- O vacancy near the interface of amorphous Al$_2$O$_3$ on cubic bixbyite In$_2$O$_3$(001), 5.2 Å into the a-Al$_2$O$_3$ from interface 1: HISS (remark: one site in one model; one charge is only metastable; the defect moves or rebonds away from this site; a lower structure may be missing; the same calculation in HSE06 missed its lab check) ε(+2/+1) above E$_V$ of bixbyite In$_2$O$_3$ 5.66 eV, ε(+2/0) above E$_V$ of bixbyite In$_2$O$_3$ 5.28 eV